Calculated properties

formula	space group	case	theory	remark	result	observed
Zr2Ti2Ag	Cmmm	1 + 1 superlattice	GGA-PBEsol	-	formation energy per atom -0.01 eV atom⁻¹	-
monoclinic TaNbGaC (tantalum niobium gallium carbide)	Pm, No. 6	(1+1) SL	r²SCAN	-	volume 14.3 Å³/atom	-
monoclinic KInS₂ (potassium indium sulfide)	C2, No. 5	-	r²SCAN	-	a 12.28 Å; unit-cell parameter b 7.304 Å; lattice parameter c 6.588 Å; D_calc 2.590 g/cc; mean nearest-neighbor separation 2.636 Å; angle β between the conventional lattice vectors a and c 108.9 deg	-
CaScCuSe3	P21/m	-	GGA-PBEsol	doubtful: the gap is so narrow that the bands may be inverted	me* 0.46 m_0	-
orthorhombic Co-Pd compound Co₄Pd	Immm, No. 71	-	GGA-PBEsol	-	density of electronic states g(E) within roughly 0.4 eV on either side of the Fermi level 1.058 states/eV per atom; electron spin polarization in an energy window around EF -65.84 %; highest spin magnetic moment among all atomic sites 1.727 μ_B	-
Ru2NiAl	Fm-3m	-	LDA	-	density of electronic states g(E) within roughly 0.4 eV on either side of the Fermi level 1.052 states/eV per atom	-
RhGe	Pnma	-	PBEsol+DMFT	-	calculated electronic band gap 0.00 eV	band gap = 0 eV (B31 (MnP type), a metal, no gap)
monoclinic Nb₂W₂C₃ (niobium tungsten carbide)	C2/m, No. 12	-	PET-MAD-S 1.6 (machine-learned potential)	-	formation energy per atom -0.37 eV atom⁻¹	-
tetragonal V-Zn-Al compound VZnAl₂	I-4m2, No. 119	-	HSE	doubtful: it includes the strain energy of another functional's geometry	formation energy per atom -0.21 eV atom⁻¹	-
tetragonal NbMoN (niobium molybdenum nitride)	P4/nmm, No. 129	-	r²SCAN	-	formation energy per atom -0.93 eV atom⁻¹	-
tetragonal Sr-Zn-In-Sn compound SrZnIn₂Sn	I4mm, No. 107	-	r²SCAN	-	density of electronic states g(E) within roughly 0.4 eV on either side of the Fermi level 0.258 states/eV per atom	-
hexagonal NbTe₂ (niobium telluride)	P-6m2, No. 187	-	r2SCAN+D3(BJ)-ATM	-	density of electronic states g(E) within roughly 0.4 eV on either side of the Fermi level 0.747 states/eV per atom	-
rhombohedral Pt-Cu-Ag compound Pt₂Cu₃Ag₃	R-3m, No. 166	(1+1) SL	r²SCAN	-	volume 14.7 Å³/atom	-
tetragonal YGaSiGe	P4/mmm, No. 123	(1+1) SL	LDA	-	calculated electronic band gap 0.00 eV	-
orthorhombic Mg₂Zn₂S₂SeTe	Pmm2, No. 25	(1+1) SL	GGA-PBEsol	-	volume 23.8 Å³/atom	-
orthorhombic Pt₂Pd₂Ni₂AlGa	Pmmm, No. 47	(1+1) SL	r²SCAN	-	calculated electronic band gap 0.00 eV	-
hexagonal V₄InGaC₂ (vanadium indium gallium carbide)	P-6m2, No. 187	(3+3) SL	SCAN+rVV10	doubtful: it includes the strain energy of another functional's geometry	formation energy per atom -0.53 eV atom⁻¹	-
rhombohedral Ca-Cd-Sn-Pb compound Ca₄CdSnPb	R-3m, No. 166	(2+2) SL	WC	-	density of electronic states g(E) within roughly 0.4 eV on either side of the Fermi level 0.273 states/eV per atom	-
rhombohedral ZnCdGa₂O₅ (zinc cadmium gallium oxide)	R3m, No. 160	(1+1) SL	GGA-PBEsol	-	me* 0.14 m_0	-
AuZn2	Fm-3m	-	HSE	doubtful: it includes the strain energy of another functional's geometry	formation energy per atom -0.12 eV atom⁻¹	-
HfTiV4Mo2N4	Pmm2	1 + 1 superlattice	r2SCAN+rVV10	doubtful: it includes the strain energy of another functional's geometry	formation energy per atom -0.95 eV atom⁻¹	-
orthorhombic Mg₂TiGeO₆	Amm2, No. 38	(2+2) SL	HSE	-	formation energy per atom -2.56 eV atom⁻¹	-
monoclinic Ir₂Sn₂SeS	Pc, No. 7	(2+2) SL	PET-OMat-S (machine-learned potential)	-	θD from the mean sound velocity 313.9 K	-
monoclinic Sc-Ag-Mg-Cu compound Sc₄Ag₂MgCu	C2/m, No. 12	(2+2) SL	rMS-RPBEl	-	density of electronic states g(E) within roughly 0.4 eV on either side of the Fermi level 0.811 states/eV per atom	-